Q: What does rev-vdW-DF2 give for a nanosheet of tetragonal TlCdF₂Br [P4mm] (3 monolayers) (remark: doubtful)?
A: The vacuum work function is 2.53 eV.